First-principles data

compound  symmetry  case  theory  remark  result
Ru3GeSi2  No. 123  neutral vacant Ru site (Va_Ru) (14-fold site), 24-site supercell  r²SCAN  -  mean outward shift of the defect site's first shell of neighbours -0.025 Å; largest shift of a host atom 0.056 Å
alpha-Bi2Rh(001) surface  -  6.2 Å slab  HSE  -  density of states within about 0.2 eV of the Fermi level 0.306 states/eV per atom
PdLa3Ge3  No. 44  neutral vacant Pd site (Va_Pd), 35-atom cell, μi = μi(pure element)  HSE  doubtful: it includes the strain energy of another functional's geometry  formation energy 2.05 eV
Ba2ZrSnO6  I4/mmm  S substituting for O, 1 in 18  SevenNet-0 (machine-learned potential)  -  substitution energy 3.31 eV
BaPt2Sb2  C2/m  (110) surface, 4.8 Å film  r²SCAN  -  density of states within about 0.2 eV of the Fermi level 0.497 states/eV per atom
Hg2U(10-10) surface  No. 191  8.8 Å slab  GGA-PBEsol  -  density of states within about 0.2 eV of the Fermi level 2.056 states/eV per atom; spin polarisation near the Fermi level 56.48 %; largest spin moment on one atom 2.690 μB
Co3Ni5  P2/m  neutral C interstitial, 32-atom cell, Ni-rich  PET-OMat-S (machine-learned potential)  -  formation energy 0.75 eV
Ni2SiO4 spinel  -  Hf atom occupying a Ni lattice site (Hf_Ni), 1 out of 8  HSE  doubtful: it includes the strain energy of another functional's geometry  substitution energy -0.79 eV